reaction Si(SiH3)(OH)2-SiH3 + HCl (Si-Si cleavage, aqueous, Si cluster model), extra explicit H2O: 3, etchant: 1 mol/L, preassociated, pathway: direct, no adduct | ωB97M-V/C-PCM//B3LYP-D4 (remark: this method missed its lab check; the change with temperature is unreliable) | log10 of the Eyring rate constant per bond (s⁻¹) at 80 °C and 1 M preassociated etchant: -5.2
the aqueous cleavage of the Si-O bond of Si(OH)F2-OSi(OH)3 (a cluster model of SiO2) by acid hydrolysis with H3O⁺, 3 further explicit waters, etchant at 1 mol/L, associative path | ωB97M-V/C-PCM//B3LYP-D4 (remark: this method missed its lab check; the change with temperature is unreliable; probably too high, as the hydronium must stay beside the bond) | per-bond log10 TST rate (rate in s⁻¹) for 1 M etchant at T = 80 °C: -1.1 | per-bond log10 TST rate (rate in s⁻¹) for 1 M etchant at T = 160 °C: -0.5
the aqueous cleavage of the Si-N bond of Si(OH)3-NH2 (a cluster model of silicon nitride) by water (helped by H2PO4⁻), 3 further explicit waters, etchant at 1 mol/L, associative path | ωB97M-V/C-PCM//B3LYP-D4 (remark: this method missed its lab check; the change with temperature is unreliable; ωB97M-V's Si-N barriers are far below those from measured etch rates) | per-bond log10 TST rate (rate in s⁻¹) for 1 M etchant at T = 80 °C: 7.1 | per-bond log10 TST rate (rate in s⁻¹) for 1 M etchant at T = 160 °C: 6.3
HCl-induced rupture of the Zn–O bond of Zn(OH)(H2O)2–OIn(OH)2(H2O) in aqueous medium (cluster representing an oxide of In, Ga, Zn or Sn, like IGZO or ITO), 3 more waters included explicitly, 1 mol dm⁻³ etchant with its components already associated, metal first takes up the new ligand | LC-ωPBE-D3(BJ)/SMD//B3LYP-D4 (remark: this method missed its lab check; the change with temperature is unreliable; the metal has fewer neighbors than in many solids, so may react far more easily than its film; the metal may hold too few waters; ωB97M-V's barriers on metals are below measured ones; forms with a further bridge, which can be much lower, were left out) | log10 of the Eyring rate constant per bond (s⁻¹) at 80 °C and 1 M preassociated etchant: 8.4
aqueous oxidation of the Ge-Ge bond of Ge(SiH3)2(OH)-GeH3 (a cluster model of SiGe) by HO2⁻, etchant conc. 1 M, single-step oxidation, 3 added explicit H₂O | ωB97M-V/C-PCM//B3LYP-D4 (remark: this method missed its lab check; the change with temperature is unreliable; ωB97M-V's barriers for Ge and SiGe are far above those from measured etch rates) | per-bond log10 TST rate (rate in s⁻¹) for 1 M etchant at T = 80 °C: 1.4
oxidation of the Ge–Ge bond in the germanium cluster model Ge(GeH3)2F–GeH3 by HO2⁻ in aqueous solution, 3 extra explicit H2O, [etchant] = 1 M, multistep oxidation pathway | LC-ωPBE-D3(BJ)/SMD//B3LYP-D4 (remark: this method missed its lab check; the change with temperature is unreliable; ωB97M-V's barriers for Ge and SiGe are far above those from measured etch rates) | per-bond log10 TST rate (rate in s⁻¹) for 1 M etchant at T = 80 °C: -4.0
the aqueous cleavage of the Si-C bond of SiF3-CH3 (a cluster model of a low-k organosilicate) by OH⁻, no further explicit waters, etchant at 1 mol/L, associative path | LC-ωPBE-D3(BJ)/SMD//B3LYP-D4 (remark: this method missed its lab check; the change with temperature is unreliable; with so few waters the separated reactants lie too high, so the etchant seems too reactive) | per-bond log10 TST rate (rate in s⁻¹) for 1 M etchant at T = 80 °C: -10.3
the aqueous cleavage of the Si-N bond of Si(OSiH3)2(OH)-NHSiH3 (a cluster model of silicon oxynitride) by HF2⁻, 3 further explicit waters, etchant at 1 mol/L, associative path | r2SCAN-D4/SMD//B3LYP-D4 (remark: this method missed its lab check; the change with temperature is unreliable; a lower path may exist; ωB97M-V's Si-N barriers are far below those from measured etch rates) | per-bond log10 TST rate (rate in s⁻¹) for 1 M etchant at T = 80 °C: 3.9
the aqueous cleavage of the In-O bond of In(OH)2(H2O)-OZn(OH)(H2O)2 (a cluster model of an oxide of In, Ga, Zn or Sn, such as IGZO or ITO) by HF with H3O⁺, 3 further explicit waters, etchant at 1 mol/L, its parts already together, a path on which the metal first binds the new group | r2SCAN-D4/SMD//B3LYP-D4 (remark: this method missed its lab check; the change with temperature is unreliable; the metal has fewer neighbors than in many solids, so may react far more easily than its film; the metal may hold too few waters; ωB97M-V's barriers on metals are below measured ones; forms with a further bridge, which can be much lower, were left out) | log10 of the Eyring rate constant per bond (s⁻¹) at 80 °C and 1 M preassociated etchant: 6.9
cleavage of the Si–O bond by aqueous H2F3⁻ in the Si(OSiH3)(OH)2-OSiH3 cluster model of SiO2, with 3 extra explicit water molecules and 1 M etchant, via an associative route | PBE0-D3(BJ)/SMD//B3LYP-D4 (remark: this method missed its lab check; the change with temperature is unreliable) | per-bond log10 TST rate (rate in s⁻¹) for 1 M etchant at T = 80 °C: 2.5
the aqueous cleavage of the Si-N bond of Si(NH2)3-NH2 (a cluster model of silicon nitride) by water (helped by H2PO4⁻), 3 further explicit waters, etchant at 1 mol/L, associative path | PBE0-D3(BJ)/SMD//B3LYP-D4 (remark: this method missed its lab check; the change with temperature is unreliable; ωB97M-V's Si-N barriers are far below those from measured etch rates) | per-bond log10 TST rate (rate in s⁻¹) for 1 M etchant at T = 80 °C: 1.2 | per-bond log10 TST rate (rate in s⁻¹) for 1 M etchant at T = 160 °C: 3.3
hydrolysis of the Ge–Si bond in the SiGe cluster model Ge(GeH3)2(OH)-SiH3 by H2O in aqueous solution, microsolvated by 3 additional waters, in pure water, direct adduct-free channel | ωB97M-V/C-PCM//B3LYP-D4 (remark: this method missed its lab check; the change with temperature is unreliable; ωB97M-V's barriers for Ge and SiGe are far above those from measured etch rates) | common logarithm of the transition-state theory (TST) rate per bond per second in pure water at 80 °C: -14.3 | common logarithm of the transition-state theory (TST) rate per bond per second in pure water at 160 °C: -10.8
wet-etch step in which aqueous H2O2 breaks the Ta-O bond of the Ta2O5 cluster model TaO(OH)2-OTaO(OH)2 while keeping its own O-O bond, 1 M etchant, 3 more waters treated explicitly, bond from the metal to the incoming group forms first | LC-ωPBE-D3(BJ)/SMD//B3LYP-D4 (remark: this method missed its lab check; the change with temperature is unreliable; the metal has fewer neighbors than in many solids, so may react far more easily than its film; the metal may hold too few waters; ωB97M-V's barriers on metals are below measured ones; forms with a further bridge, which can be much lower, were left out) | per-bond log10 TST rate (rate in s⁻¹) for 1 M etchant at T = 80 °C: 3.5
oxidative attack of H2O2 together with NH3 on the Si–Si bond of the silicon model cluster Si(SiH3)F2-SiH3 in water, 3 more explicit waters, c(etchant) = 1 mol/L, etchant preassembled, oxidation in multiple steps | ωB97M-V/C-PCM//B3LYP-D4 (remark: this method missed its lab check; the change with temperature is unreliable) | log10 of the Eyring rate constant per bond (s⁻¹) at 80 °C and 1 M preassociated etchant: 7.1
F⁻-assisted aqueous reaction Si(NH2)3-NH2 + H2O (Si–N cleavage, silicon nitride cluster model), with 3 extra explicit water molecules and 1 M etchant, via an associative route | PBE0-D3(BJ)/SMD//B3LYP-D4 (remark: this method missed its lab check; the change with temperature is unreliable; ωB97M-V's Si-N barriers are far below those from measured etch rates) | per-bond log10 TST rate (rate in s⁻¹) for 1 M etchant at T = 80 °C: -1.9
reaction in water of the OH⁻ anion with the silicon nitride model compound Si(NH2)2F-NHSiH3 to break the Si–N bond, no further explicit waters, etchant at 1 mol/L, associative path | PBE0-D3(BJ)/SMD//B3LYP-D4 (remark: this method missed its lab check; the change with temperature is unreliable; with so few waters the separated reactants lie too high, so the etchant seems too reactive; ωB97M-V's Si-N barriers are far below those from measured etch rates) | per-bond log10 TST rate (rate in s⁻¹) for 1 M etchant at T = 80 °C: 3.2